crystal	symmetry	case	method	remark	net spin within the atom's Voronoi cell [electrons]
monoclinic hafnium oxide	-	substitutional Sc impurity at the Hf site neighboring the O vacancy, charge 0, spin 1/2, on the O site with 3 Hf at a mean 2.08 Å, about C1 symmetry, nucleus: Hf with 6 O at 2.03 to 2.22 Å, with the most spin	PBEsol on HSE06 geometries	-	0.272
4H-silicon carbide	No. 186	substitutional O impurity at the C site neighboring a Si antisite on the C site, 4H polytype, charge +1, spin 1/2, on the hexagonal site of C and the quasi-cubic site of C, about Cs symmetry, nucleus: C with 4 Si at 1.87 to 1.88 Å, 1.87 Å from the atom with the most spin	r²SCAN on HSE06 geometries	this charge is never the stable one	0.039